DFT results

| formula | case | theory | remark | E(0/-1) − EV, with EV of amorphous InGaZn4O7 [eV] |
|---|---|---|---|---|
| near-interface N_O in an a-HfO2/a-InGaZn4O7 stack | 0.7 Å from interface 2 in a-HfO2, coordinated by 3 Hf | DFT (r2SCAN) | one site in one model; a metastable level in HSE06; the same calculation in HSE06 missed its lab check | 1.26 |